Computed values

Formula & System & Functional & Remark & Result \\
\hline
aqueous cleavage of the Si-O bond of Si(OH)3-OGe(OH)3 (a cluster model of SiGe's oxide) by HF with H3PO4 & associative mechanism, 3 additional explicit waters, preformed etchant complex at 1 mol/L & LC-ωPBE-D3(BJ)/SMD//B3LYP-D4 & this method missed its lab check; the change with temperature is unreliable & log10 of the Eyring rate per bond in s⁻¹ (80 °C, 1 mol/L of preassociated etchant) 2.0; log10 of the Eyring rate per bond in s⁻¹ (160 °C, 1 mol/L of preassociated etchant) 1.6 \\
the aqueous oxidation of the Si-H bond of Si-H on the dimer of a nine-atom cage cut from Si(100) and capped with H (a cluster model of silicon) by peracetic acid & 3 further explicit waters, etchant at 1 mol/L, one-step oxidation & LC-ωPBE-D3(BJ)/SMD//B3LYP-D4 & this method missed its lab check & log10 of the Eyring rate per bond in s⁻¹ (25 °C, 1 mol/L of etchant) -14.1 \\
aqueous oxidation of the Si-Si bond of SiH(OSiH3)(SiH3)-SiH3 (a cluster model of silicon's native oxide) by peracetic acid with HF & extra explicit H2O: 3, etchant: 1 M and preassociated, oxidation: multistep & ωB97M-V/C-PCM//B3LYP-D4 & this method missed its lab check; the change with temperature is unreliable & log10 of the Eyring rate per bond in s⁻¹ (80 °C, 1 mol/L of preassociated etchant) -3.6 \\
the aqueous cleavage of the Si-Si bond of Si(OH)3-SiH2PH2 (a cluster model of phosphorus-doped silicon) by OH⁻ & 3 further explicit waters, etchant at 1 mol/L, associative path & ωB97M-V/C-PCM//B3LYP-D4 & this method missed its lab check; the change with temperature is unreliable & log10 of the Eyring rate per bond in s⁻¹ (80 °C, 1 mol/L of etchant) 5.1 \\
aqueous Ge-O scission with HF as the etching species (Ge(SiH$_3$)$_3$-OH cluster for SiGe) & direct mechanism with no adduct intermediate, 3 additional explicit waters, etchant concentration 1 mol/L & PBE0-D3(BJ)/SMD//B3LYP-D4 & this method missed its lab check; the change with temperature is unreliable & log10 of the Eyring rate per bond in s⁻¹ (80 °C, 1 mol/L of etchant) 1.2 \\
Si-N bond scission by aqueous H$_3$PO$_4$ in Si(NH$_2$)$_3$-NH$_2$ (a model cluster for Si3N4) & microsolvated by 6 extra waters, 1 mol/L etchant, associative route & PBE0-D3(BJ)/SMD//B3LYP-D4 & this method missed its lab check; the change with temperature is unreliable; ωB97M-V's Si-N barriers are far below those from measured etch rates & log10 of the Eyring rate per bond in s⁻¹ (80 °C, 1 mol/L of etchant) 6.2; log10 of the Eyring rate per bond in s⁻¹ (160 °C, 1 mol/L of etchant) 7.8 \\
the aqueous oxidation of the Si-Si bond of SiF3-SiH3 (a cluster model of silicon) by H2O2 with HCl & 3 further explicit waters, etchant at 1 mol/L, its parts already together, multistep oxidation & LC-ωPBE-D3(BJ)/SMD//B3LYP-D4 & this method missed its lab check; the change with temperature is unreliable & log10 of the Eyring rate per bond in s⁻¹ (80 °C, 1 mol/L of preassociated etchant) 0.1 \\
the aqueous oxidation of the Si-Si bond of SiH3-SiH3 (a cluster model of silicon) by H2O2 with HCl & 3 further explicit waters, etchant at 1 mol/L, its parts already together, multistep oxidation & LC-ωPBE-D3(BJ)/SMD//B3LYP-D4 & this method missed its lab check; the change with temperature is unreliable; the vibrations don't confirm a saddle & log10 of the Eyring rate per bond in s⁻¹ (80 °C, 1 mol/L of preassociated etchant) -10.0 \\
aqueous-phase rupture of the Si–Ge linkage in SiH(OH)$_2$-GeH$_3$, a cluster mimicking SiGe, by OH⁻ in the presence of N(CH$_3$)$_4$⁺ & associative mechanism, 3 additional explicit waters, preformed etchant complex at 1 mol/L & ωB97M-V/C-PCM//B3LYP-D4 & this method missed its lab check; the change with temperature is unreliable; ωB97M-V's barriers for Ge and SiGe are far above those from measured etch rates & log10 of the Eyring rate per bond in s⁻¹ (80 °C, 1 mol/L of preassociated etchant) 7.3 \\
aqueous Hf-O scission with HF as the etching species (Hf(OH)$_3$-OHf(OH)$_3$ cluster for HfO$_2$) & 4 additional explicit water molecules, 1 M etchant, pathway in which the metal first binds the incoming group & ωB97M-V/C-PCM//B3LYP-D4 & this method missed its lab check; the change with temperature is unreliable; the metal has fewer neighbors than in many solids, so may react far more easily than its film; the metal may hold too few waters; ωB97M-V's barriers on metals are below measured ones; forms with a further bridge, which can be much lower, were left out & log10 of the Eyring rate per bond in s⁻¹ (80 °C, 1 mol/L of etchant) 2.9 \\
Sn–O bond-breaking step in the wet etching of SnO$_2$ (modeled by the Sn(OH)$_3$-OSn(OH)$_3$ cluster) by aqueous HO$_2$⁻ with retention of the etchant's O–O bond & 3 additional explicit water molecules, 1 M etchant, pathway in which the metal first binds the incoming group & PBE0-D3(BJ)/SMD//B3LYP-D4 & this method missed its lab check; the change with temperature is unreliable; rough, as its top isn't a saddle; the metal has fewer neighbors than in many solids, so may react far more easily than its film; the metal may hold too few waters; ωB97M-V's barriers on metals are below measured ones; forms with a further bridge, which can be much lower, were left out & log10 of the Eyring rate per bond in s⁻¹ (80 °C, 1 mol/L of etchant) 6.9 \\
hydrolytic cleavage of the germanium–oxygen bond of the SiGe model compound Ge(SiH$_3$)$_3$-OH by H2O in an aqueous medium & in neat water with 3 additional explicit waters, direct route without adduct formation & r2SCAN-D4/SMD//B3LYP-D4 & this method missed its lab check; the change with temperature is unreliable & log10 of the Eyring rate per bond in s⁻¹ (80 °C, in pure water) -3.1; log10 of the Eyring rate per bond in s⁻¹ (160 °C, in pure water) -1.7 \\
the aqueous cleavage of the In-N bond of InF2(H2O)-NHIn(OH)2(H2O) (a cluster model of InN) by water & 3 further explicit waters, in pure water, hydrolysis & ωB97M-V/C-PCM//B3LYP-D4 & this method missed its lab check; the change with temperature is unreliable; the metal has fewer neighbors than in many solids, so may react far more easily than its film; the metal may hold too few waters; ωB97M-V's barriers on metals are below measured ones; forms with a further bridge, which can be much lower, were left out & log10 of the Eyring rate per bond in s⁻¹ (80 °C, in pure water) 2.3; log10 of the Eyring rate per bond in s⁻¹ (160 °C, in pure water) 4.1 \\
aqueous oxidation of the Si-Si bond of SiH(OH)-SiH2 in the ring SiH(OH)(SiH2)5 (a cluster model of amorphous silicon) by H2O2 & 1 M etchant, +3 explicit H2O, multi-step oxidation & ωB97M-V/C-PCM//B3LYP-D4 & this method missed its lab check; the change with temperature is unreliable & log10 of the Eyring rate per bond in s⁻¹ (80 °C, 1 mol/L of etchant) -3.0 \\
Si–Ge bond cleavage in SiH$_2$(GeH$_3$)-GeH$_3$ (a cluster model of SiGe) by HF$_2$⁻ in aqueous solution & microsolvated by 6 extra waters, 1 mol/L etchant, associative route & LC-ωPBE-D3(BJ)/SMD//B3LYP-D4 & this method missed its lab check; the change with temperature is unreliable; rough, as its top isn't a saddle; ωB97M-V's barriers for Ge and SiGe are far above those from measured etch rates & log10 of the Eyring rate per bond in s⁻¹ (80 °C, 1 mol/L of etchant) -4.0 \\
acid hydrolysis of the Al–Sb bond in the AlSb cluster model AlCl2(H2O)-SbH2 by aqueous H3O⁺ & 3 extra explicit H2O, [etchant] = 1 M, hydrolysis pathway & PBE0-D3(BJ)/SMD//B3LYP-D4 & this method missed its lab check; the change with temperature is unreliable; the metal has fewer neighbors than in many solids, so may react far more easily than its film; the metal may hold too few waters; ωB97M-V's barriers on metals are below measured ones & log10 of the Eyring rate per bond in s⁻¹ (80 °C, 1 mol/L of etchant) 4.6; log10 of the Eyring rate per bond in s⁻¹ (160 °C, 1 mol/L of etchant) 4.4 \\
aqueous Si–O bond cleavage by H2O, assisted by H$_3$PO$_4$, in the low-k organosilicate model cluster Si(CH$_3$)$_3$-OH & microsolvated by 3 extra waters, 1 mol/L etchant, associative route & PBE0-D3(BJ)/SMD//B3LYP-D4 & this method missed its lab check; the change with temperature is unreliable & log10 of the Eyring rate per bond in s⁻¹ (80 °C, 1 mol/L of etchant) -0.5; log10 of the Eyring rate per bond in s⁻¹ (160 °C, 1 mol/L of etchant) 0.3 \\
hydrolytic cleavage of the Si–O bond in aqueous Si(OH)$_3$-OH & 1 further explicit water, in pure water, associative path & LC-ωPBE-D3(BJ)/SMD//B3LYP-D4 & this method missed its lab check; the change with temperature is unreliable & log10 of the Eyring rate per bond in s⁻¹ (80 °C, in pure water) -4.0; log10 of the Eyring rate per bond in s⁻¹ (160 °C, in pure water) -2.4 \\
the aqueous cleavage of the Ga-N bond of GaF2(H2O)-NHGa(OH)2(H2O) (a cluster model of GaN) by HF2⁻ & 3 further explicit waters, etchant at 1 mol/L, a path on which the metal first binds the new group & r2SCAN-D4/SMD//B3LYP-D4 & this method missed its lab check; the change with temperature is unreliable; rough, as its top isn't a saddle; the metal has fewer neighbors than in many solids, so may react far more easily than its film; the metal may hold too few waters; ωB97M-V's barriers on metals are below measured ones; forms with a further bridge, which can be much lower, were left out & log10 of the Eyring rate per bond in s⁻¹ (80 °C, 1 mol/L of etchant) 4.1 \\
the aqueous cleavage of the Si-Sn bond of SiH2(OH)-SnH3 (a cluster model of SiGeSn) by HF2⁻ & 3 further explicit waters, etchant at 1 mol/L, associative path & LC-ωPBE-D3(BJ)/SMD//B3LYP-D4 & this method missed its lab check; the change with temperature is unreliable; rough, as its top isn't a saddle & log10 of the Eyring rate per bond in s⁻¹ (80 °C, 1 mol/L of etchant) 4.0 \\
aqueous Si-N scission with H$_3$PO$_4$ as the etching species (SiF$_3$-NHCH$_3$ cluster for SiCN) & microsolvated by 3 extra waters, 1 mol/L etchant, associative route & r2SCAN-D4/SMD//B3LYP-D4 & this method missed its lab check; the change with temperature is unreliable; ωB97M-V's Si-N barriers are far below those from measured etch rates & log10 of the Eyring rate per bond in s⁻¹ (80 °C, 1 mol/L of etchant) 3.5; log10 of the Eyring rate per bond in s⁻¹ (160 °C, 1 mol/L of etchant) 5.5 \\
aqueous cleavage of the Sn-O bond of Sn(OH)3-OZn(OH)(H2O)2 (a cluster model of an oxide of In, Ga, Zn or Sn, such as IGZO or ITO) by oxalic acid & 3 additional explicit water molecules, 1 M etchant, pathway in which the metal first binds the incoming group & ωB97M-V/C-PCM//B3LYP-D4 & this method missed its lab check; the change with temperature is unreliable; the metal has fewer neighbors than in many solids, so may react far more easily than its film; the metal may hold too few waters; ωB97M-V's barriers on metals are below measured ones; forms with a further bridge, which can be much lower, were left out & log10 of the Eyring rate per bond in s⁻¹ (80 °C, 1 mol/L of etchant) 0.2 \\
the aqueous cleavage of the In-O bond of InF2(H2O)-OIn(OH)2(H2O) (a cluster model of In2O3) by HCl & 3 further explicit waters, etchant at 1 mol/L, its parts already together, a path on which the metal first binds the new group & r2SCAN-D4/SMD//B3LYP-D4 & this method missed its lab check; the change with temperature is unreliable; the metal has fewer neighbors than in many solids, so may react far more easily than its film; the metal may hold too few waters; ωB97M-V's barriers on metals are below measured ones; forms with a further bridge, which can be much lower, were left out & log10 of the Eyring rate per bond in s⁻¹ (80 °C, 1 mol/L of preassociated etchant) 7.6 \\
breaking of the W-O bond in a cluster model of WO$_3$, WO$_2$(OH)-OWO$_2$OH, on reaction with F⁻ in the aqueous phase & 2 additional explicit water molecules, 1 M etchant, pathway in which the metal first binds the incoming group & ωB97M-V/C-PCM//B3LYP-D4 & this method missed its lab check; the change with temperature is unreliable; the metal has fewer neighbors than in many solids, so may react far more easily than its film; the metal may hold too few waters; ωB97M-V's barriers on metals are below measured ones; forms with a further bridge, which can be much lower, were left out & log10 of the Eyring rate per bond in s⁻¹ (80 °C, 1 mol/L of etchant) 7.7 \\
Si-Si back-bond oxidation of edge SiH$_2$-Si on an H-saturated Si10 cluster mimicking a (100) silicon face, by H$_2$O$_2$ and HF in water & one-step oxidation by 1 molar preassociated etchant with 3 added explicit waters & PBE0-D3(BJ)/SMD//B3LYP-D4 & this method missed its lab check; the change with temperature is unreliable & log10 of the Eyring rate per bond in s⁻¹ (80 °C, 1 mol/L of preassociated etchant) -5.3 \\
the aqueous cleavage of the Si-H bond of SiH2(SiH3)-H (a cluster model of silicon) by NH2O⁻ & 3 further explicit waters, etchant at 1 mol/L, associative path & LC-ωPBE-D3(BJ)/SMD//B3LYP-D4 & this method missed its lab check; the change with temperature is unreliable & log10 of the Eyring rate per bond in s⁻¹ (80 °C, 1 mol/L of etchant) 1.0 \\
neutral hydrolysis in water of the Si–C linkage in SiF$_3$–C$_6$H$_5$ (cluster model of a low-k film as made or after plasma exposure) & in neat water with 3 additional explicit waters, associative route & PBE0-D3(BJ)/SMD//B3LYP-D4 & this method missed its lab check; the change with temperature is unreliable & log10 of the Eyring rate per bond in s⁻¹ (80 °C, in pure water) -5.6; log10 of the Eyring rate per bond in s⁻¹ (160 °C, in pure water) -3.7 \\
reaction of aqueous HF with Ga(OH)$_2$(H$_2$O)-OZn(OH)(H$_2$O)$_2$ (a model cluster for oxides of In, Ga, Zn or Sn, including IGZO and ITO) that breaks the Ga-O bond & 3 additional explicit water molecules, 1 M etchant, pathway in which the metal first binds the incoming group & ωB97M-V/C-PCM//B3LYP-D4 & this method missed its lab check; the change with temperature is unreliable; the metal has fewer neighbors than in many solids, so may react far more easily than its film; the metal may hold too few waters; ωB97M-V's barriers on metals are below measured ones; forms with a further bridge, which can be much lower, were left out & log10 of the Eyring rate per bond in s⁻¹ (80 °C, 1 mol/L of etchant) 7.4 \\
aqueous Si-O scission with HF as the etching species (Si(OH)$_2$F-OSi(OH)$_3$ cluster for SiO$_2$) & +1 explicit H2O, [etchant] = 1 M, associative route & DLPNO-CCSD(T)/CBS//B3LYP-D4 plus ωB97M-V/SMD solvation & this method missed its lab check; the change with temperature is unreliable & log10 of the Eyring rate per bond in s⁻¹ (80 °C, 1 mol/L of etchant) 2.1 \\
the aqueous cleavage of the Si-N bond of Si(NHSiH3)F2-NHSiH3 (a cluster model of silicon nitride) by HF2⁻ with NH4⁺ & 3 further explicit waters, etchant at 1 mol/L, its parts already together, associative path & r2SCAN-D4/SMD//B3LYP-D4 & this method missed its lab check; the change with temperature is unreliable; ωB97M-V's Si-N barriers are far below those from measured etch rates & log10 of the Eyring rate per bond in s⁻¹ (80 °C, 1 mol/L of preassociated etchant) 6.7 \\
reaction Ge(OH)$_3$-OH + F⁻ (Ge–O cleavage, aq) & microsolvated by 3 extra waters, 1 mol/L etchant, associative route & DLPNO-CCSD(T)/CBS//B3LYP-D4 plus ωB97M-V/SMD solvation & this method missed its lab check & log10 of the Eyring rate per bond in s⁻¹ (25 °C, 1 mol/L of etchant) -0.8 \\
acidic Ge–Si hydrolysis (cluster: Ge(SiH$_3$)$_3$-SiH$_3$, model for: SiGe, etchant: aq. H$_3$O⁺) & 1 M etchant, +3 explicit H2O, dissociative route & LC-ωPBE-D3(BJ)/SMD//B3LYP-D4 & this method missed its lab check; the change with temperature is unreliable; ωB97M-V's barriers for Ge and SiGe are far above those from measured etch rates & log10 of the Eyring rate per bond in s⁻¹ (80 °C, 1 mol/L of etchant) -20.6; log10 of the Eyring rate per bond in s⁻¹ (160 °C, 1 mol/L of etchant) -15.9 \\